First-principles data

PBEsol+U run on LuTiSi (P4/nmm, No. 129) finished: volume = 18.9 A^3/atom
GGA-PBE run on SnC2O6 (C222, No. 21) finished: volume = 10.7 A^3/atom